{"compound": "GaB₂P₃", "space_group": "Imm2", "method": "r2SCANh", "computed band gap [eV]": 1.18}
{"compound": "LaYNb2O8", "space_group": "I-4", "method": "GW (G₀W₀@r2SCAN)", "computed band gap [eV]": 5.96}
{"compound": "TaAu₆Al", "space_group": "P4/mmm", "method": "DFT-r2SCAN", "density [g/cm³]": 16.59, "mean distance to the nearest neighbour [Å]": 2.839, "lattice constant a [Å]": 4.869, "lattice constant c [Å]": 5.866, "mean distance from the Au site to its 12 nearest neighbours [Å]": 2.958}
{"compound": "BaSr₂Mg", "space_group": "P4/mmm", "method": "MACE-MPA-0 (machine-learned potential)", "formation energy [eV/atom]": -0.02}